formula  space group  system  functional  lowest zone-centre optic mode frequency (negative when imaginary) [1/cm]
orthorhombic InGa₂AlP₄  Amm2  -3% (100) biaxial strain, out-of-plane dimension fixed  PBEsol  50.20